DFT results

Crystal	Symmetry	System	Functional	Remark	Magnetic moment [μB per atom]	experiment
iron cobalt palladium boride (Fe4Co3PdB4)	Amm2, #38	applied [100]–[010] shear of +3.6%	r2SCAN meta-GGA	-	1.11	-
strontium chromium iron oxide (Sr4CrFeO6)	C2/m, #12	-	DFT-LDA	-	0.00	-
MnN	I4/mmm	+1% biaxial strain in the (100) plane	DFT-LDA	-	0.00	-
TiMnAu6 intermetallic	C2/m, #12	-	r2SCAN+rVV10	-	0.60	-
magnesium iron tantalum oxide (MgFe2TaO6)	R3, #146	-	r2SCAN meta-GGA	not the ground state	0.90	-
L21 MnFe2Si	-	+2% (001) biaxial strain	r2SCAN meta-GGA	-	1.66	unstrained MnFe2Si (L2_1, Fm-3m): saturation moment per atom = 0.583 μB
iron nickel germanide (FeNi6Ge)	P4/mmm, #123	under uniaxial strain of +1.6% in the [001] direction	GGA-PBEsol	-	0.67	-
Zr8Ir5RhMn2	Cm	-	HISS	-	0.42	-